DFT results

Calculations on an In atom (bonded to 5 O and 1 H; to 5 O without the defect; 2.21 Å from the defect) at interstitial H (charge -1; as H on metal; nearest metals Ga at 1.6 Å, In at 2.2 Å, Zn at 2.5 Å, In at 3.4 Å and Ga at 3.5 Å) in amorphous In-Ga-Zn oxide (In:Ga:Zn = 1:1:4) with r²SCAN (remark: not checked against measurements; a learned potential made the glass; usually not the lowest form at this charge; includes a lasting rearrangement of the glass; without the cell's charged background, about 0.2 eV higher per unit of positive charge; with the core hole its sign may differ) yield an initial-state In 1s core-level binding energy shift relative to the In average in the defect-free film of -0.04 eV and an initial-state contribution to the In 1s binding energy shift, referenced to the same atom with no defect present of -0.06 eV.

Calculations on a missing O atom (v_{O}) in ZnO (charge +1, spin 1/2, about C3v symmetry, nucleus: Zn with 3 O at 1.93 to 1.94 Å, with the most spin, mean of 3 alike) with r2SCAN on HSE06 geometries (remark: this charge is never the stable one; the isotropic part lacks core polarization) yield a ⁶⁷Zn Fermi contact parameter a of 65.9 MHz and a ⁶⁷Zn anisotropic hyperfine constant b (A∥ = a + 2b) of 5.53 MHz.

With HISS + transition-state theory with a kT/h prefactor, we obtain for a normally bonded Si-Si pair near the interface between SiO₂ and the (001) face of Si₀.₇₅Ge₀.₂₅ constrained to the Si in-plane lattice parameter (1.6 Å into the Si0.75Ge0.25 from interface 1, total charge +1, reaction: Si-H-Si → Si-Si + H on a nearby anion) (remark: one path at one site in one model; not checked against measurements) a log10 of the ZPE-corrected forward rate constant in s⁻¹ at 125 °C of -7.9 and a log10 of the ZPE-corrected forward rate constant in s⁻¹ at 400 °C of 0.8.

Calculations on TiO₂ in the rutile structure with Al on 2 of the Ti sites and 1 O site left vacant in 8 formula units (lowest-energy configuration found, (101) film under -2% biaxial strain, space group P1, ideal rutile axes) with PBEsol on r2SCAN+rVV10 geometries (remark: not checked against measurements) yield an average BEC of Al along a of 3.46 e, an average Al Born charge Z* parallel to b of 3.42 e, a Born effective charge along c averaged over all Al ions of 3.48 e, an average BEC of Ti along a of 5.37 e, an average Ti Born charge Z* parallel to b of 5.31 e and a Born effective charge along c averaged over all Ti ions of 6.38 e.

With HSE06 on r2SCAN+rVV10 geometries, we obtain for a stack of MoSe2, WSe2 and WSe2 (bottom to top) in AbA BcB CbC stacking (sites labeled bottom to top, uppercase for anions and lowercase for cations, strained to the same lattice parameter) (remark: not checked against measurements) a valence-band maximum (VBM) at Γ vs. vacuum above the slab of -5.327 eV, a contribution of layer 1 from the bottom to the valence band maximum of 12 %, a contribution of layer 2 from the bottom to the valence band maximum of 61 %, a contribution of layer 3 from the bottom to the valence band maximum of 27 %, an E_C(K) − E_vac,top of -3.825 eV and a layer 1 character of the conduction-band minimum (bottom layer = 1) of 100 %.

With LDA, we obtain for wz-AlN:Ca,Hf with 8.33% Ca and 8.33% Hf as percentages of all cation sites ((0001) film, -2% biaxial strain, one Al₄₀Ca₄Hf₄N₄₈ SQS) (remark: not checked against measurements) a low-frequency dielectric constant for E ⊥ c, clamped cell of 8.89 and an ε_33^S (static) of 10.91.

With PBE0-D3(BJ)//ωB97X-D3(BJ), we obtain for the gas-phase dissociative ionization e⁻ + Hf(iPr)(OMe)3 → Hf(iPr)(OMe)2 + OCH3⁺ (rearranged) + 2 e⁻ (remark: not checked against measurements) a thermochemical reaction threshold ΔE(0 K) of 12.54 eV.

Calculations on the gas-phase ion-pair formation e⁻ + AuCl(CNMe) → Au(CNMe)⁺ + Cl⁻ + e⁻ (CNMe: methyl isocyanide) with r2SCAN-D4//ωB97X-D3(BJ) (remark: not checked against measurements) yield a thermochemical reaction threshold ΔE(0 K) of 7.83 eV.

Calculations on the gas-phase reaction [Zn(Me-amd)2]2 → 2 Zn(Me-amd)2 (Me-amd: N,N'-dimethylacetamidinato) with a collision-limit estimate on r2SCAN-D4//PBE0-D3(BJ) (remark: not checked against measurements) yield a log10 of the upper-bound first-order rate constant (s⁻¹) in the high-pressure limit at 200 °C of 6.5, a log10 of the upper-bound first-order rate constant (s⁻¹) in the high-pressure limit at 300 °C of 9.1 and a log10 of the upper-bound first-order rate constant (s⁻¹) in the high-pressure limit at 400 °C of 11.0.

With HSE06 on r2SCAN+rVV10 geometries, we obtain for Cr-doped zinc-blende AlN (8.33% of cations replaced) (unstressed, disorder represented by a single Al₄₄Cr₄N₄₈ quasirandom cell) (remark: this method missed its lab check) a computed bandgap energy (counting any defect levels) of 1.42 eV.

Calculations on the (103) twin boundary in m-HfO₂ with HSE06 (remark: not checked against measurements; a lower structure may exist; may depend on the cell's size) yield a GBE (grain boundary energy) of 1.501 J/m2.

With r²SCAN, we obtain for interstitial Si in C (Fd-3m) (charge -1, 1 unpaired electron) a smallest eigenvalue of the on-site force-constant matrix of Si of 46.5 eV/Å², an on-site force constant of Si along the intermediate principal axis of 47.9 eV/Å² and an on-site force constant of Si along the stiffest direction of 72.3 eV/Å².

Calculations on tetraisopropoxohafnium adsorbed on a full inhibitor layer of acetic acid (bound by AcOH → C2H3O2* + ½ H2; 7.4 per nm²), less one molecule per cell, on clean (110) facet of W (in-plane cell area 1.48 nm²) with r2SCAN+rVV10 (remark: not checked against measurements) yield a non-dissociative adsorption energy (negative if bound) of -0.76 eV.

With CCSD(T)//ωB97X-D3(BJ), we obtain for the gas-phase dissociative electron attachment e⁻ + SnFI → SnI + F⁻ (remark: not checked against measurements) a thermochemical reaction threshold ΔE(0 K) of 1.63 eV.

With RPBE//rev-vdW-DF2, we obtain for the surface step Rh(CH₂CHCH)(ads) → Rh(ads) + CH₂CHCH(ads) on RhAl(110) with mixed Al/Rh termination (remark: this method puts whole depositions too far uphill) a reaction energy with each species adsorbed separately of 0.62 eV.

With RPBE on r2SCAN geometries, we obtain for Be on Cu's site at the top of the slip by 1/2[1-10] on (110) in Cu (Fm-3m) (remark: not checked against measurements) a segregation energy at the site closest to the fault plane (negative = bound) of -0.337 eV.

Calculations on the gas-phase dissociation YHEt2 → YHEt + C2H5 with CCSD(T)//ωB97X-D3(BJ) (remark: not checked against measurements) yield a bond strength (BDE, 0 K) of 2.89 eV.

Calculations on the HfCl₄ + N₂H₄ → Hf(NH₂NH)Cl₃ + HCl TS (protolysis, gas phase) (S = 0 pathway) with ωB97X-D3(BJ) yield an imag. freq. (abs. value) of 46 1/cm and a Hirshfeld fragment charge (first reactant) of -0.15 e.

With r2SCAN ΔSCF on r2SCAN+rVV10 geometries, we obtain for a Si atom (in C6H16NSi; bonded to 2 H and N, and to O of the surface) of reacted SiH3(NiPr2) (split into C6H16NSi (on Al and O) and H (on Al)) on bare α-Al2O3(0001) (coverage 0.73 per nm²) (remark: not checked against measurements; other products may be lower) a Si 2p3/2 CLS (reference: Si bonded to 3 H and N in SiH₃(NiPr₂) gas) of 0.66 eV, an initial-state part of the Si 2p3/2 shift (relative to Si bonded to 3 H and N in gaseous SiH3(NiPr2)) of 1.67 eV and a final-state (screening) part of the Si 2p3/2 shift (relative to Si bonded to 3 H and N in gaseous SiH3(NiPr2)) of -1.01 eV.

With r²SCAN, we obtain for H interstitial in amorphous Ga-Zn-O (Ga:Zn = 1:1) (charge state -1, OH group bound to Ga (1.87 Å) and Zn (2.01 Å) through O, H···O distance to the next O 2.12 Å) (remark: a learned potential made the glass; this method's wavenumbers just missed their lab check) an ω(O-H), harmonic stretch of 3697 1/cm, an O-H bond length of 0.967 angstrom and a Q_B(H) of 0.58 e.

Calculations on the band of the Si-Ge stretch of GeH3 bonded to Si (mixed with the motion of the slab's own bonds; one mode per cell) at the reacting site after the step GeH4(g) → GeH3* + H* (at the two atoms of one dimer (bare Si and bare Si)) on clean Si0.5Ge0.5(001)-2×1 (2.5 nm² per periodic cell) with r2SCAN+rVV10 (remark: the product may have lower forms) yield a mean length of the bonds involved in the stretch of 2.372 angstrom, a Cartesian IFC between the bonded atoms in the bond direction of 8.6 eV/Å² and a contrib. of named motion to band of 47 %.

Calculations on wurtzite GaN with Yb on 25% of the cation sites (stress-free, one quasi-random Ga36Yb12N48 cell) with LDA (remark: not checked against measurements) yield a low-frequency dielectric constant for E ⊥ c, clamped cell of 10.63 and an ε_33^S (static) of 12.85.

Calculations on an O atom (neighbours Zn at 1.92 Å (which has 4 O), In at 2.03 Å (6 O), In at 2.13 Å (6 O); 3.4 Å from the defect) at an O vacancy (charge 0; the missing O was bonded to 2 In and 2 Zn; nearest metals In at 1.3 Å, In at 1.8 Å, Zn at 2.3 Å, Zn at 2.7 Å and Ga at 3.5 Å) in amorphous In-Ga-Zn-O (In:Ga:Zn = 2:1:1) with LAK ΔSCF on r2SCAN geometries (remark: not checked against measurements; a learned potential made the glass; includes a lasting rearrangement of the glass) yield a ΔBE(O 1s) relative to the O mean in the defect-free film of -0.72 eV.

Calculations on the bond scission of adsorbed BHCl₂ that gives BCl₂* and H* on rhodium (211) with rev-vdW-DF2 (remark: this method missed its lab check) yield a reaction barrier measured from the adsorbed reactant of 0.14 eV and an E_TS relative to the gas-phase reactant of -1.93 eV.

Calculations on the gas-phase ion-pair dissociation e⁻ + CF₃Cl → CF₂Cl⁺ + F⁻ + e⁻ with r2SCAN-D4//ωB97X-D3(BJ) (remark: not checked against measurements) yield a thermochemical reaction threshold ΔE(0 K) of 10.37 eV.

Calculations on yttrium-doped Hf₀.₅Zr₀.₅O₂ in the polar Pca2_1 phase, Y on 6.25% of cation sites with compensating V_O on 1.56% of O sites ((001) film, +1% biaxial strain, one Hf₁₅Zr₁₅Y₂O₆₃ SQS) with r2SCAN+rVV10 yield a density of 7.908 g/cm3 and an ω_eff of the polar phonons of 293 1/cm.

Calculations on the etch step (*O)2SiF2 + CF4(g) → (*O)SiF3 + *OCF3 (CF4 breaking the Si-O back bond) on low-quartz SiO₂ (0001) surface capped with F at 9.7 atoms per nm² (A_cell = 1.44 nm²) with r2SCAN+rVV10 (remark: charges from the smooth valence density) yield an overall Bader (AIM) charge on the atoms of gas-phase origin at the TS geometry of -0.05 e and a total Bader charge Q of the gas-derived atoms in the adsorbed-product structure of -0.26 e.

Calculations on the C-vacancy pair (C_{O}–v_{O}) in ZrHfO₄ (Pc, #7) (polar orthorhombic phase, Hf and Zr in alternate (001) planes, charge -1, spin 1/2, on the O site with 1 Hf and 2 Zr at a mean 2.11 Å and the O site with 2 Hf and 2 Zr at a mean 2.19 Å, about C1 symmetry, nucleus: Hf with 5 O at 2.08 to 2.21 Å and 1 C at 2.12 Å, 3.93 Å from the atom with the most spin) with HSE06 (remark: this charge is never the stable one) yield a spin density integrated over the atom's Voronoi cell of 0.134 electrons, a N_s↑ − N_s↓ in the atom's PAW sphere of 0.001 electrons, a local p-channel spin population (PAW-sphere projection) of 0.003 electrons and a N_d↑ − N_d↓ in the atom's PAW sphere of 0.052 electrons.

With HSE06, we obtain for an O atom (bonded to 4 Hf at 2.17 to 2.28 Å; 1.7 Å into the amorphous HfO2 from the interface) in a stack of HfO₂ on InP(001) with In termination (remark: one small model of the interface) an IAO partial charge on O in the ground state of -0.81 e.

Calculations on defect-pyrochlore CdSnO3 (stress-free) with LDA (remark: not checked against measurements; the defect-pyrochlore cell's phonons weren't tested) yield an energy difference ΔE relative to the perovskite structure of 1155.7 meV per formula unit.

With PBE0-D3(BJ)/SMD//B3LYP-D4, we obtain for the aqueous Si(OH)₃-OSi(OH)₃ + H₂SO₄ reaction (Si–O cleavage, SiO₂ cluster model) (3 additional explicit water molecules, 1 M preassociated etchant, alternative associative pathway, not the lowest path found) (remark: this method missed its lab check) a Δ‡G at 25 °C (greatest increase from the reactants or any preceding local minimum) of 75.8 kJ/mol.

With ωB97M-V//ωB97X-D3(BJ), we obtain for the gas-phase dissociative ionization e⁻ + WCl5(OiPr) → WCl5⁺ + OiPr + 2 e⁻ (remark: not checked against measurements) a thermochemical reaction threshold ΔE(0 K) of 11.56 eV.